Fe$_{3}$Al$_{13}$ in R3c / r²SCAN / B$_{0}$ 127 GPa
ZnMn$_{2}$S$_{4}$ in Fd$\bar{3}$m / r²SCAN / B$_{0}$ 83 GPa
Sc$_{2}$PdGa$_{2}$ in P4/mbm / r²SCAN / B$_{0}$ 103 GPa
YCu$_{3}$Te$_{3}$ in R$\bar{3}$ / r²SCAN / B$_{0}$ 52 GPa
La$_{4}$RuAu$_{3}$ in Pm / r²SCAN / B$_{0}$ 67 GPa
Nb15Ru in Pm-3m / r²SCAN / B$_{0}$ 183 GPa
AlSiP in P3m1 / r²SCAN / B$_{0}$ 91 GPa
Ta3W2Mo3 in Pmmm / r²SCAN / B$_{0}$ 260 GPa
Rb$_{4}$MnBr$_{6}$ in R$\bar{3}$c / r2SCAN+U+rVV10 / B$_{0}$ 17 GPa
NbRhB$_{3}$ in Cmcm / r²SCAN / B$_{0}$ 304 GPa
Ta3MoCr8 in P3m1 / r²SCAN / B$_{0}$ 262 GPa
C$_{34}$H$_{26}$Co$_{2}$N$_{8}$O$_{10}$ in P$\bar{1}$ / r2SCAN+rVV10 / B$_{0}$ 23 GPa
Ti$_{5}$MoNi$_{4}$ in P4/mmm / r²SCAN / B$_{0}$ 167 GPa
orthorhombic YPdAl / r²SCAN / B$_{0}$ 103 GPa
HfZr$_{2}$Pd$_{4}$Sb$_{4}$ in I$\bar{4}$2m / r²SCAN / B$_{0}$ 112 GPa
LiPd$_{7}$ in Fm$\bar{3}$m / r²SCAN / B$_{0}$ 161 GPa